First-principles data

With optB88-vdW//r2SCAN+rVV10, we obtain for the reaction O-H* + SiH2(NEt2)2 → O-SiH2(NEt2)* + HNEt2 (SiH2(NEt2)2 = bis(diethylamino)silane) on OH-terminated amorphous SiO₂ (4.1 OH nm⁻²) (slab cell with a surface area of 1.45 nm²) (remark: r2SCAN+rVV10 missed its lab check on barriers; one patch of a glass that a learned potential made; the reference surface relaxed to a lower form; the slab has a lower form) a reaction barrier from the adsorbed state of 0.26 eV and an E_TS − E(separated reactants) of -1.20 eV.
With RPBE//r2SCAN+rVV10, we obtain for the reaction SiH3Cl(g) → SiH3* + Cl* (dissociative adsorption) at the two atoms of one dimer (bare Si and bare Si) on otherwise Cl-passivated Si(001)-(2 × 1) surface (lateral cell size 2.36 nm²) (remark: r2SCAN+rVV10 missed its lab check on barriers) a reaction barrier with respect to the adsorbed initial state of 0.22 eV, a relative energy of the TS (separated reactants = 0) of 0.22 eV and a reverse activation barrier E_a,r of 1.71 eV.